Computed values

adsorbate-free Sb-terminated Si(001) surface with 2×1 periodicity, neutral P atom on Si's site, 2.36 nm² supercell; r²SCAN+rVV10 (remark: this method missed its lab check; includes a rearrangement of the surface); segregation energy from the ninth to the third atomic layer (under a dimer row), negative if favourable: -0.12 eV
the third transition state in the aqueous cleavage of the Ge-Si bond of GeH3-SiH3 (a cluster model of SiGe) by F⁻, 3 further explicit waters, etchant at 1 mol/L, direct path with no adduct; at this point: H transfer; B3LYP-D4/C-PCM; length of the Ge–Si bond to the leaving group: 4.188 angstrom; imaginary frequency magnitude: 1062 cm⁻¹
AlMeCl2 adsorbed on bare C54-TiSi2(001), coverage 0.64 × 10¹⁴ cm⁻², molecular state; r²SCAN+rVV10 (remark: the thin slab distorts; the surface is metastable, as it has a lower form; at best metastable, as a reacted form is lower in r2SCAN+rVV10); slab deformation energy: 0.26 eV; deformation energy of the adsorbate: 1.16 eV; ΔE<sub>int</sub> of the deformed adsorbate and slab: -4.03 eV; nonlocal dispersion contribution to the adsorption energy: -0.39 eV
N on O's site in amorphous In-Zn oxide (In:Zn = 5:1), at an O site originally bonded to In at 2.06 Å, In at 2.13 Å, In at 2.24 Å; r2SCAN meta-GGA (remark: a learned potential made the glass; not checked against measurements, and a related check on crystals missed; a single hole may be bound too weakly; one site in one model; includes a lasting rearrangement of the glass); donor ionization energy (+/0): -0.27 eV; charge-state transition level (+/0) referenced to the VBM: 1.14 eV
surface reaction CHNH<sub>2</sub>_ads → NH<sub>2</sub>_ads + CH_ads over Ni(111); harmonic transition-state theory on r²SCAN+rVV10//rev-vdW-DF2 (remark: the same calculation in rev-vdW-DF2 missed its lab check on barriers); log10 of the forward rate constant in s⁻¹ at 200 °C: 4.9; log10 of the forward rate constant in s⁻¹ at 300 °C: 6.4; log10 of the forward rate constant in s⁻¹ at 400 °C: 7.5; 300 °C reverse rate constant per site at unit coverages, log10(k/s⁻¹): 1.4
Mo (Im-3m), jump of one solute Al atom into a neighboring Mo vacancy, 2.73 Å jump with fractional vector 0.5, 0.5, 0.5; RPBE (remark: not checked against measurements); migration energy E<sub>m</sub>: 0.61 eV
AlMe2Cl adsorbed on hydroxylated hexagonal La2O3(0001), with 10.0 OH per nm², coverage 0.83 per nm², intact; RPBE-D3//r²SCAN+rVV10 (remark: not checked against measurements; one of several forms of this termination; counts from the monomer, though the vapour can be largely dimers; the surface is metastable, as it has a lower form); adsorbate binding energy E<sub>b</sub> (more negative = stronger binding): -2.50 eV
4H-SiC, C-H pair (C<sub>Si</sub>–H<sub>i</sub>), 4H polytype, charge +1, on the Si site with 4 C at 1.88 to 1.89 Å, atom: C with 3 C at 1.53 to 1.54 Å, part of the defect; r2SCAN meta-GGA; C Bader charge q (ground state): -0.03 e
amorphous InGaZnO<sub>4</sub> generated with a cooling rate of 270 K/ps, Ga atom (bonded to 4 O; 3.68 Å from the defect) at an O vacancy holding one H (charge +1; as H on metal; the missing O was bonded to 1 Ga and 3 Zn; nearest metals Ga at 1.8 Å, Zn at 2.1 Å, Zn at 2.3 Å, Zn at 2.8 Å and Zn at 2.9 Å); HSE06 on r²SCAN geometries (remark: such values missed their lab check; a learned potential made the glass); ⁷¹Ga C_Q: -14.3 MHz
reactant complex (RC) for the insertion reaction NbCl<sub>5</sub> + SiH<sub>2</sub> → Nb(SiH<sub>2</sub>Cl)Cl<sub>4</sub> in the gas phase, in the singlet electronic state; ωB97X-D3(BJ); molar entropy at 298 K and 1 bar referenced to the isolated reactants: -146.1 J/(mol K); length of the additional Nb-H bond between the two reactants: 1.93 angstrom; order of the additional niobium-hydrogen bond between the two reacting species from Mayer analysis: 0.44; Σq_Hirshfeld (atoms of reactant 1): 0.07 e
amorphous multicomponent oxide with In, Ga and Zn cations in a mole ratio of 1:1:4, In atom (bonded to 6 O; 3.80 Å from the defect) at an O vacancy holding one H (charge -1; as H on metal; the missing O was bonded to 1 In and 2 Zn; nearest metals Zn at 1.9 Å, Zn at 1.9 Å, In at 2.5 Å, Zn at 3.0 Å and Ga at 3.1 Å); HSE06 on r²SCAN geometries (remark: such values missed their lab check, which had only other elements; a learned potential made the glass; metals trap two of the electrons, and in HSE06 such forms are almost never as stable as charge +1; includes a lasting rearrangement of the glass; the sign means little, as η is near 1); QCC C_Q for In-115: 137 MHz
(101) surface of α-cristobalite SiO<sub>2</sub> with 4.9 Q³ silanols/nm², band of the Si-O stretch of OH bonded to Si (mixed with the motion of the slab's own bonds; bend of OH bonded to Si; the higher in wavenumber of 2 such; one mode per cell), 1.6 nm² surface cell; r²SCAN+rVV10; average length of the stretching bonds: 1.629 angstrom; Cartesian interatomic force constant along the bond: 26.5 eV/Å²; assigned motion's contribution to the vibrational band: 46 %
clean RuAl(110), surface Al atom (bonded to 6 Ru and 2 Al, and to O of the adsorbate; level with the adsorbate-free surface's top heavy atom; one of 3 alike) beside reacted O3 (split into 3 × O (on Al and Ru)), coverage 1.00 × 10¹⁴ cm⁻²; r²SCAN+rVV10 (remark: other products may be lower); distance from Al to its nearest bonded Ru neighbour: 2.46 angstrom; longest Al–Ru bond length: 2.87 angstrom; d<sub>min</sub>(Al–Al): 2.81 angstrom; maximum Al–Al bond length: 2.94 angstrom; substrate–adsorbate bond distance d(Al–O): 1.78 angstrom
pair of neutral Si and Mn atoms in vacuum, unrestricted formalism, lowest electronic state obtained; scalar-relativistic r²SCAN; net unpaired electron count at an internuclear distance of 0.15 Å: 1; net unpaired electron count at an internuclear distance of 0.2 Å: 1; net unpaired electron count at an internuclear distance of 0.25 Å: 1; net unpaired electron count at an internuclear distance of 0.3 Å: 1; net unpaired electron count at an internuclear distance of 0.35 Å: 1; net unpaired electron count at an internuclear distance of 0.4 Å: 1
polar o-ZrO<sub>2</sub> with 3.12% of the cations replaced by Sr and 1.56% of the O sites left vacant as compensation, (111) growth plane, -1% biaxial strain, disorder represented by a single quasi-random Zr<sub>31</sub>SrO<sub>63</sub> supercell; r²SCAN+rVV10 (remark: not checked against measurements); orientationally averaged static dielectric constant, clamped cell: 24.5; clamped out-of-plane dielectric constant of the film (static): 25.5; average high-frequency dielectric constant ε<sub>∞</sub>: 5.00; static k value along the long a-axis at fixed strain: 21.0; clamped static relative permittivity along b: 25.3; clamped static relative permittivity along the polar axis c: 27.2
gaseous ReO2Me, name: methyldioxorhenium; r²SCAN-D4//ωB97X-D3(BJ); electronic energy of the triplet state with respect to the singlet state: 0.12 eV
LaRh<sub>3</sub>Si<sub>2</sub> (Imma), r2SCAN-optimized geometry with lattice parameters c < a < b; r²SCAN + Boltzmann transport with a constant mean free path (remark: not checked against measurements); three-axis average of the transverse orbital MR at a field-mean free path product of 100 T nm: 1.7 %; three-axis average of the transverse orbital MR at a field-mean free path product of 1000 T nm: 71 %; orbital magnetoresistance with field parallel to current (average of three axes, B times mean free path = 100 T nm): 0.53 %; orbital magnetoresistance with field parallel to current (average of three axes, B times mean free path = 1000 T nm): 11 %
the gas-phase dissociative ionization e⁻ + GaH(NH3) → Ga(NH3) + H⁺ + 2 e⁻; ωB97M-V//ωB97X-D3(BJ) (remark: not checked against measurements); reaction threshold energy from thermochemistry at 0 K: 16.30 eV
Al(C<sub>2</sub>H<sub>5</sub>)<sub>3</sub>(a) → Al(C<sub>2</sub>H<sub>5</sub>)<sub>2</sub>(a) + C<sub>2</sub>H<sub>5</sub>(a), θ-CuAl<sub>2</sub>(001), Al termination; r²SCAN+rVV10//rev-vdW-DF2 (remark: the same calculation in rev-vdW-DF2 missed its lab check; the saddle has no imaginary mode on a rigid slab); barrier height from the adsorbed reactant to the transition state: 0.05 eV; TS energy vs. gas-phase reactant: -1.29 eV
indium at the coincidence interface joining the (111) face of copper to the tantalum-terminated (0001) face of trigonal Ta<sub>2</sub>N, Γ = 1/0.72 atoms/nm², 13:9 interface supercell, twisted by 13.9°, Ta<sub>2</sub>N lattice strained -1.2% and -1.2%; r2SCAN meta-GGA (remark: this method missed its lab check; an idealized interface, with no sites tried inside the Ta2N; the conductor would break within itself first); ΔW<sub>sep</sub> per solute atom (Rice-Wang), solute on the Cu fracture surface, negative for embrittlement: -1.00 eV; change in ideal work of separation per area, solute remaining on the Cu surface: -0.22 J m-2
CH3 adsorbed on Si/Ti-terminated Ti5Si3(0001); detailed balance with unit sticking on optB88-vdW//rev-vdW-DF2 (remark: the same calculation in rev-vdW-DF2 missed its lab check on binding energies; the program warned about an electronic state); log10 of the rate constant for desorption in s⁻¹ at 200 °C: -15.3; log10 of the rate constant for desorption in s⁻¹ at 300 °C: -9.7; log10 of the rate constant for desorption in s⁻¹ at 400 °C: -5.7
an adatom of Au on free-standing monolayer InSe; dielectric-dependent range-separated hybrid r²SCAN (remark: such values missed their lab check); charge-state transition level (+/0) referenced to the VBM: 1.75 eV; donor ionization energy (+/0): 1.43 eV; (+1/0) charge transition level relative to the vacuum level: -5.20 eV; acceptor ionization energy (0/-): 2.47 eV; charge-state transition level (0/-) under the CBM: 0.71 eV; (0/-1) charge transition level relative to the vacuum level: -4.47 eV
baddeleyite-type HfO<sub>2</sub>, vacancy-H pair (V<sub>Hf</sub>–H<sub>i</sub>), charge -3, C1 symmetry, local vibrational mode: the highest of 2, mainly a stretch of O-H; r2SCAN meta-GGA (remark: rough, as the stretch pulls hard on its neighbours); ν<sub>harm</sub>: 3314 cm⁻¹; harmonic frequency with the defect's H replaced by D: 2417 cm⁻¹; harmonic vibrational frequency with ¹⁸O substituted for ¹⁶O at an O site 0.99 Å from the defect H atom: 3302 cm⁻¹
AuAl (P2<sub>1</sub>/m), antisite mixing between the sublattices, degree of long-range order η = 0.76, 1 for perfect order, 0 for a random alloy; LDA on PBEsol geometries (remark: the perfect host distorts too; a cell changed shape, which a film might not allow); electronic density of states at the Fermi energy, N(E<sub>F</sub>): 0.25 states/(eV atom); excess energy per atom over the defect-free crystal: 0.093 eV atom⁻¹
Rh atom dissolved interstitially in amorphous HfSiO<sub>4</sub>, mean over the most stable site of each cell; HSE06 on r²SCAN geometries (remark: not checked against measurements; a learned potential made the glass); charge-state transition level (3+/2+) referenced to the VBM: 1.38 eV; charge-state transition level (2+/+) referenced to the VBM: 2.64 eV; charge-state transition level (+/0) referenced to the VBM: 3.61 eV; acceptor ionization energy (0/-): 3.93 eV
the gas-phase ion-pair formation e⁻ + SiMe(vinyl) → Si(vinyl)⁺ + CH3⁻ + e⁻; ωB97M-V//ωB97X-D3(BJ) (remark: not checked against measurements); reaction threshold energy from thermochemistry at 0 K: 9.73 eV
slab model of the tetragonal Hf<sub>0.5</sub>Zr<sub>0.5</sub>O<sub>2</sub> (112) surface (P42/nmc, free-standing, 8 cation layers), (hkl) in the 3.6 × 3.6 × 5.2 Å cell setting, Hf/Zr ordered in alternate planes, in-plane ε<sub>xx</sub> = ε<sub>yy</sub> = +3%, no adsorbates; one-shot HSE06 on r²SCAN+rVV10 orbitals and geometries (remark: not checked against measurements; it may have no barrier to the lower form; only metastable); surface energy σ (mean of both faces, relative to the equally strained crystal): 1.5 J m-2; energy above the unstrained bulk P21/c phase: 622.0 meV per cation
amorphous multicomponent oxide with In, Ga and Zn cations in a mole ratio of 2:2:1, O atom (bonded to 1 In, 1 Ga and 1 Zn; 3.16 Å from the defect) at interstitial H (charge -1; as a hydroxyl; nearest metals In at 2.6 Å, In at 2.6 Å, In at 2.8 Å, Zn at 3.1 Å and In at 3.2 Å); LAK on r²SCAN geometries (remark: such values missed their lab check; a learned potential made the glass; metals trap two of the electrons, and in HSE06 such forms are almost never as stable as charge +1; includes a lasting rearrangement of the glass); electric quadrupole coupling constant C_Q of the O-17 nucleus: 4.11 MHz
organosilicate glass (SiCOH) with CH3/Si = 1/3 (Si<sub>30</sub>C<sub>10</sub>O<sub>55</sub>H<sub>30</sub> model), reaction Si-CH3 + HF → Si-F + CH4 of one molecule with one Si-CH3 bond, scission of a representative 1.83 Å bond, with 3 O and 1 C around the attacked silicon and 3 H and 1 Si around the leaving carbon, whose other bonds lie 110°, 111° and 112° from it; r²SCAN+rVV10 (remark: not checked against measurements; the glass is a bond-switching model); energy of the pre-reaction complex relative to the gas-phase molecule and the bare glass: -0.44 eV
clean (111) surface of copper, Ge atom (bonded to 2 H, and to 3 Cu of the surface) of intact adsorbed GeH2, coverage 1.14 × 10¹⁴ cm⁻²; r²SCAN on r²SCAN+rVV10 geometries (remark: at best metastable, as a reacted form is lower); ground-state q<sub>Bader</sub>(Ge): 0.46 e; Bader charge on core-ionised Ge, counting the hole's positive charge: 0.26 e; number of electrons gained by the adsorbate on core-hole formation from Bader analysis, which overestimates the charge transfer: 1.02
hydroxyl-terminated α-Al<sub>2</sub>O<sub>3</sub>(0001) (15.3 μ-OH/nm²), cell's unreacted O-H bonds (11, held in place) around the step O-H* + O-HfCl3* → (O)2HfCl2* + HCl (earlier: HfCl4 binds at O-H and loses Cl as HCl), 1.4 nm² surface cell; PBEsol Born charges (remark: not checked against measurements; rough, from few k-points); total IR intensity of their stretching modes before the reaction step (electric field normal to the surface): 63 km/mol
bare ruthenium(0001), reaction Hf(MeCp)2Me(OMe) → C14H19HfO* + H* (by C-H scission; Hf(MeCp)2Me(OMe) = methoxo(methyl)bis(methylcyclopentadienyl)hafnium) at a full inhibitor layer of (dimethylamino)trimethylsilane (bound by SiMe3(NMe2) → SiC5H14N* + ½ H2; 1.9 per nm²), less one molecule per cell,, surface cell area 1.57 nm²; rev-vdW-DF2//r²SCAN+rVV10 (remark: not checked against measurements; other bonds change too; the inhibitors move aside, over an unknown barrier); reaction energy to the adsorbed products, relative to the separated reactants: -2.22 eV